DFT results

Calculations on MgPtP (space group Pmc2₁) with r2SCAN yield an imaginary part of the dielectric constant due to interband transitions at 3 eV of 13 and an imaginary part of the dielectric constant due to interband transitions at 5 eV of 8.2.
With r²SCAN+U, we obtain for SnV₂(PO₄)₃ (space group C2) a tin 5s occupation number per atom of 1.8, a VBM-referenced center of mass of the occupied Sn 5s partial DOS of -4.26 eV, a tin 5p occupation number per atom of 0.9, a VBM-referenced center of mass of the occupied Sn 5p partial DOS of -4.43 eV, a vanadium 3d occupation number per atom of 3.0 and a VBM-referenced center of mass of the occupied V 3d partial DOS of -3.29 eV.